Simulation summary

Formula	Symmetry	System	Theory	Remark	Result
Fe₂GeO₅	Cmcm	-	HSE12s	-	net moment 1.25 μB/atom
TiV₂Ag₂S₆	C2/m	-	PET-MAD-S 1.6 (machine-learned potential)	-	volume 19.7 Å³/atom
Tl₂MgSiTeSe₃	Cm	-	DFT (PBEsol)	-	volume 27.0 Å³/atom
Al₄AgAu₃Sr₂	C222	aluminum-site zinc (ZnAl) (site 3 of 3), 1-in-12 replacement	DFT (PBEsol)	-	density of states within about 0.4 eV of the Fermi level 0.483 states/eV per atom
NaCdVO4	Cmcm	Cl substituting for O (2-fold site), 1 in 16	MGGAC	-	net spin moment of the cell 0.982 μB; largest spin moment on one atom 0.923 μB
VZnInF₆	P312	(112̄0) facet, film thickness 10.7 Å	DFT (PBEsol)	-	net moment 0.22 μB/atom
InAgPdHf	F4̄3m	(110) facet, film thickness 11.6 Å	MGGAC	-	density of states within about 0.2 eV of the Fermi level 0.576 states/eV per atom
SnGeO4	I41md	-	r2SCAN+D3(BJ)	-	volume 10.6 Å³/atom
MgSc2Pd3	P4/mmm	neutral Pd vacancy (next to 4 Mg, 6 Pd and 4 Sc), 24-atom cell	DFT (PBEsol)	-	density of states within about 0.4 eV of the Fermi level 0.568 states/eV per atom
TiKS₂	R3m	(112̄0) facet, film thickness 7.1 Å	DFT (PBEsol)	-	surface energy 0.38 J/m2
D022 niobium trialuminide	-	-	r2SCAN+SOC	-	density of states within about 0.4 eV of the Fermi level 0.153 states/eV per atom
Pt₄BaSi₄	I4/m	(001) facet, film thickness 4.6 Å	optB88-vdW	-	work function 5.02 eV
YSb₄Te₇	P3̄m1	-	HSE06+D3(BJ)	-	density of states within about 0.4 eV of the Fermi level 0.367 states/eV per atom
OsCo₃V₄	Im3̄m	-	r2SCAN meta-GGA	doubtful: the reference from which the result counts may be unsound	energy of mixing from VCo and VOs in the Pm-3m structure -28.48 meV/atom
Cd₂MgS₂Te	Cm	-	DFT (PBEsol)	-	volume 27.0 Å³/atom
GeSi5	P63mc	neutral Ge vacancy, 48-atom cell	HSE06 hybrid DFT	doubtful: the cells may differ in a second way, such as a distortion that only some of them made, so their differences needn't come from the stated change	calculated gap between filled and empty levels 0.000 eV
ordered AlAs₀.₇₅Sb₀.₂₅	I4̄2m	antimony-site tin (SnSb), 1-in-4 replacement	r2SCAN meta-GGA	-	calculated widest gap near the Fermi level 1.037 eV; calculated gap between filled and empty levels 0.000 eV
D022 InPd₃	-	-	DFT (PBEsol)	-	density of states within about 0.4 eV of the Fermi level 0.582 states/eV per atom
TiTaNbRh	F-43m	-	MACE-MPA-0 (machine-learned potential)	-	shear modulus (Hill average) 65.19 GPa; Young's modulus (Hill average) 179.6 GPa; elastic constant C11 385.0 GPa; elastic constant C12 172.8 GPa; elastic constant C44 46.55 GPa; Poisson's ratio (Hill average) 0.377
Ni₂Pd₂GeSi	P4mm	-	HSE06 hybrid DFT	-	density of states within about 0.4 eV of the Fermi level 0.133 states/eV per atom
AlPd₇	Fm3̄m	neutral palladium monovacancy (VPd) (next to 2 Al and 10 Pd), Al-rich limit, 32-atom supercell	BLYP	doubtful: it includes the strain energy of another functional's geometry	defect formation energy -0.10 eV
Fe3PtNi2	Pmma	-	MACE-MPA-0 (machine-learned potential)	-	lowest optical phonon at the zone centre (negative if imaginary) 78.03 cm⁻¹
W₂InScO₈	P3̄m1	neutral tungsten monovacancy (VW), 36-atom supercell	HSE06 hybrid DFT	-	calculated widest gap near the Fermi level 4.409 eV; calculated gap between filled and empty levels 4.409 eV
AgPd₃Ca₂Sb₄	C222	palladium-site zinc (ZnPd) (5-fold site), 1-in-9 replacement	PET-OMat-S (machine-learned potential)	-	substitution energy 0.97 eV